Computed values

PBE+D3(BJ) run on lead manganese iodide PbMnI4 (R-3m, No. 166) finished: mean electron mass = 1.56 m_e